Calculated properties

Calculations on the initial uptake of MoO2Cl2 after the inhibitor acetylacetone (enol) (100 Pa; a layer with a one-molecule gap in each cell wherever it stays) on a-WO₃ (4.1 OH/nm², model of W native oxide) vs. a-HfO₂ (6.7 OH/nm²) (partial pressure of the precursor: 10 Pa) with transition-state theory on r²SCAN+rVV10 (no better than guessing on published processes) (remark: this method missed its lab check on sticking probabilities; first steps on ideal surfaces, not a film's selectivity; one patch of a glass that a learned potential made; the limits are for a further step that takes 1 s or no time; this approach missed its lab check on selectivity; uptake on HfO2 is rough; uptake on oxidised W is rough) yield a lower limit of log10 of the uptake rate on oxidised W over that on HfO₂ at 250 °C of -2.3, a lower limit of log10 of the uptake rate on oxidised W over that on HfO₂ at 400 °C of -2.7, a log10 of the oxidized-W/HfO₂ uptake rate ratio, upper limit, at 250 °C of -0.5 and a log10 of the oxidized-W/HfO₂ uptake rate ratio, upper limit, at 400 °C of -1.3.